Calculated properties

## 4H-plumbous iodide in P6₃mc, two-dimensional structure, 1 layer
PET-OMAD-S (machine-learned potential) results
remark: doubtful: it includes the strain energy of another functional's geometry
ΔE_f: -0.8 eV/atom

## TiTa2Al9 in C2/m
PBEsol results
ΔE_f: -0.4 eV/atom

## monoclinic MnP₂SnS₆ in C2
r2SCAN+rVV10 results
remark: doubtful: it includes the strain energy of another functional's geometry
ΔE_f: -0.6 eV/atom

## trigonal Ge₂P₂Te in P3̄m1
PBE+D3(BJ) results
ΔE_f: 0.1 eV/atom

## Al3PN2 in Cmc21
PBE+D3(BJ) results
remark: doubtful: it includes the strain energy of another functional's geometry
ΔE_f: -1.1 eV/atom

## rhombohedral InGaO₃ in R32
r2SCAN results
ΔE_f: -1.9 eV/atom

## Ta4NbC5 in R-3m
PBEsol results
remark: doubtful: it includes the strain energy of another functional's geometry
ΔE_f: -0.7 eV/atom

## orthorhombic tungsten(IV) telluride
MACE-MPA-0 (machine-learned potential) results
remark: doubtful: it includes the strain energy of another functional's geometry
ΔE_f: -0.1 eV/atom
expt.: formation enthalpy = -0.131 eV/atom (single crystal, 298.15 K, fluorine combustion calorimetry)

## cristobalite-type AlPO4 in I-4
PBE+D3(BJ) results
remark: doubtful: it includes the strain energy of another functional's geometry
ΔE_f: -2.7 eV/atom
expt.: AlPO4 (phase not stated): formation enthalpy = -1733.8 kJ/mol (single crystal, 298 K)

## Ti2Si3C5 in R3m
PBE results
remark: doubtful: it includes the strain energy of another functional's geometry
ΔE_f: -0.1 eV/atom

## cubic Al₂RhLi in Fm3̄m
r2SCAN results
remark: doubtful: it includes the strain energy of another functional's geometry
ΔE_f: -0.8 eV/atom

## In2Ga3AlP6 in C2
PBE results
ΔE_f: -0.4 eV/atom

## orthorhombic Ga₃PAsSb in Imm2
LDA results
ΔE_f: -0.2 eV/atom

## Hf3Zr2C2N3 in R3m
WC results
remark: doubtful: it includes the strain energy of another functional's geometry
ΔE_f: -1.7 eV/atom

## Mg4Zn3O7 in C2/m
MACE-MPA-0 (machine-learned potential) results
ΔE_f: -2.2 eV/atom

## iridarsenite (IrAs2) in P21/c
PBEsol results
ΔE_f: -0.5 eV/atom

## Hf5MnAs4 in C2/m
PBE results
remark: doubtful: it includes the strain energy of another functional's geometry
ΔE_f: -0.8 eV/atom

## MgSiN2 in R-3m
PBEsol results
ΔE_f: -1.1 eV/atom

## tetragonal Al₄CuRh in I422
PBE results
ΔE_f: -0.4 eV/atom

## rhombohedral ZrCdAu₆S₆ in R3
PBEsol results
ΔE_f: -0.3 eV/atom

## orthorhombic beryllium dibromide (BeBr₂) in Ibam
PBE+D3(BJ) results
ΔE_f: -1.2 eV/atom
expt.: formation enthalpy = -88 kcal/mol

## Se3S5 in Cm
r2SCAN+D3(BJ) results
remark: doubtful: it includes the strain energy of another functional's geometry
ΔE_f: 0.2 eV/atom

## triclinic LiNaCs₂SiO₄ in P1
PBEsol results
remark: doubtful: it includes the strain energy of another functional's geometry
ΔE_f: -2.1 eV/atom

## monoclinic Sr₅SbP₂O₁₂ in P2/m
TPSS results
remark: doubtful: it includes the strain energy of another functional's geometry
ΔE_f: -2.4 eV/atom